First-principles data

hybrid DFT (HSE06) gives Au substituting for Mg in MgSeO4 in Pnma (1 in 8) an energy of substitution of 7.57 eV. DFT (PBEsol) predicts that a niobium dopant on a tantalum site in a sheet of TaTe$_{2}$ (1 in every 12 substituted) (remark: doubtful: the cells may differ in a second way, such as a distortion that only some of them made, so their differences needn't come from the stated change) has an energy of substitution of -0.54 eV. PET-OMat-S (machine-learned potential) gives Sc substituting for Pb (site 2 of 2) in LiTlPb2O6 in R3 (1 in 8) an energy of substitution of -5.26 eV. r²SCAN+SOC predicts that an antimony dopant on a bismuth site (site 2 of 2) in LiIrBi$_{2}$O$_{6}$ in R3, No. 146 (1 in every 6 substituted) (remark: doubtful: it includes the strain energy of another functional's geometry) has an energy of substitution of -0.53 eV. r²SCAN+rVV10 predicts that an oxygen dopant on a sulfur site (5-fold site) in Na$_{2}$PdS$_{2}$ in Cmc2$_{1}$, No. 36 (1 in every 20 substituted) has an energy of substitution of 0.14 eV. DFT (LDA) gives Ca substituting for Cd in CdIn2O4 in I41/amd (1 in 4) (remark: doubtful: it includes the strain energy of another functional's geometry) an energy of substitution of -4.16 eV. SG4 predicts that a phosphorus dopant on a selenium site (site 2 of 2) in Ti$_{3}$S$_{4}$Se$_{2}$ in P3m1, No. 156 (1 in every 8 substituted) (remark: doubtful: it includes the strain energy of another functional's geometry) has an energy of substitution of 1.61 eV. hybrid DFT (HSE06) gives a vanadium dopant on a strontium site in tetragonal SrCuO$_{2}$ (1 in every 8 substituted) (remark: doubtful) an energy of substitution of -0.27 eV. DFT (PBEsol) gives a bromine dopant on a sulfur site (site 6 of 8) in HfSn$_{2}$PtS$_{8}$ in P3m1, No. 156 (1 in every 24 substituted) (remark: doubtful: it includes the strain energy of another functional's geometry) an energy of substitution of -0.03 eV. mBEEF gives a germanium dopant on an aluminum site (site 4 of 4) in In$_{2}$Al$_{4}$N$_{3}$P$_{3}$ in P3m1, No. 156 (1 in every 12 substituted) (remark: doubtful: it includes the strain energy of another functional's geometry) an energy of substitution of 1.79 eV. BEEF-vdW predicts that a gold dopant on a nickel site in MgTiNi$_{4}$ in F$\bar{4}$3m, No. 216 (1 in every 16 substituted) has an energy of substitution of 0.62 eV. MACE-MPA-0 (machine-learned potential) predicts that N substituting for B in AlB2-type ScB2 in P6/mmm (1 in 16) has an energy of substitution of 1.08 eV. MACE-MPA-0 (machine-learned potential) gives an arsenic dopant on a silicon site in Sn$_{3}$Ge$_{8}$Si in P3m1, No. 156 (1 in every 4 substituted) an energy of substitution of -0.04 eV. hybrid DFT (HSE06) predicts that a selenium dopant on an antimony site (site 2 of 4) in GaAl$_{2}$PSb$_{2}$ in P1, No. 1 (1 in every 8 substituted) (remark: doubtful: it includes the strain energy of another functional's geometry) has an energy of substitution of -0.16 eV. optB88-vdW predicts that a zirconium dopant on a tantalum site in Ca$_{2}$LaTaO$_{6}$ in R$\bar{3}$, No. 148 (1 in every 7 substituted) (remark: doubtful: it includes the strain energy of another functional's geometry) has an energy of substitution of 1.54 eV. PET-OMat-S (machine-learned potential) gives a silver dopant on an iridium site in Ti$_{4}$MnIr in P4/mmm, No. 123 (1 in every 4 substituted) an energy of substitution of 2.34 eV. DFT (PBEsol) predicts that a hafnium dopant on a titanium site (5-fold site) in Ti$_{3}$SiO$_{8}$ in Cm, No. 8 (1 in every 9 substituted) (remark: doubtful: the cell isn't fully relaxed) has an energy of substitution of -0.32 eV. DFT (r2SCAN) predicts that Ni substituting for C in Ag2CO3 in P21/m (1 in 6) (remark: doubtful) has an energy of substitution of 3.81 eV. DFT (r2SCAN) predicts that a bismuth dopant on a tellurium site in stannite Cu$_{2}$HgSiTe$_{4}$ in I$\bar{4}$2m, No. 121 (1 in every 16 substituted) has an energy of substitution of 1.13 eV. MACE-MPA-0+D3(BJ) (machine-learned potential) predicts that a sulfur dopant on an oxygen site (next to 4 Nd) in pyrochlore Nd$_{2}$Sn$_{2}$O$_{7}$ (1 in every 28 substituted) has an energy of substitution of 5.43 eV. DFT (LDA) predicts that a tin dopant on an antimony site (site 1 of 4) in Al$_{7}$P$_{2}$AsSb$_{4}$ in R3m, No. 160 (1 in every 16 substituted) (remark: doubtful: it includes the strain energy of another functional's geometry) has an energy of substitution of 1.02 eV. DFT (LDA) predicts that a germanium dopant on a nickel site in Zr$_{3}$NiO in Cmcm, No. 63 (1 in every 6 substituted) (remark: doubtful: it includes the strain energy of another functional's geometry) has an energy of substitution of -0.58 eV. DFT (r2SCAN) gives a cadmium dopant on a sodium site in NaGaCl$_{4}$ in P2$_{1}$2$_{1}$2$_{1}$, No. 19 (1 in every 4 substituted) (remark: doubtful: it includes the strain energy of another functional's geometry) an energy of substitution of 3.52 eV. DFT (PBEsol) predicts that a silicon dopant on a carbon site in MAX-phase Nb$_{2}$GaC (1 in every 8 substituted) has an energy of substitution of 3.24 eV.